[LAK] tetragonal AgGaS2 (P-4m2) (remark: doubtful: it includes the strain energy of another functional's geometry): energy relative to the Pmn21 structure = -83.06 meV/atom
[PBE0] tetragonal Sc3GaAlN5 (I4mm): calculated smallest direct gap = 2.145 eV